First-principles data

[r2SCANh] PbLu15W7TcO48 [P1, #1]: ΔHf = -3.12 eV atom⁻¹